La3PdAl3Si2 (P-62m); PET-OMat-S (machine-learned potential); G_Hill 41.73 GPa; polycrystalline Young's modulus (Hill) 105.4 GPa; elastic stiffness constant C11 103.4 GPa; elastic stiffness constant C12 47.38 GPa; elastic stiffness constant C13 56.84 GPa; elastic stiffness constant C33 151.5 GPa
monoclinic In2N4ScY (P2/m); LDA; volume 12.4 Å^3/atom
rhombohedral FrScSe2 (R-3m); HSE; theoretical lowest direct bandgap 2.593 eV; hole effective mass mh* harmonically averaged over directions 0.431 m₀
orthorhombic AuHf6Pd2W3 (Cmmm); r²SCAN; theoretical energy band gap 0.00 eV